{"compound": "zincblende gallium monoarsenide", "method": "r2SCAN+rVV10", "max. AOFM for longitudinal acoustic waves [10⁻¹⁵ s³/kg]": 68.67, "highest value of the Brillouin figure n⁷p²/(ρv) [10⁻⁹ m² s/kg]": 1691.1, "pressure dependence of the mean index of refraction d⟨n⟩/dP [10⁻³ per GPa]": -27.99, "stress-optical constant C_max [per TPa]": 21.3}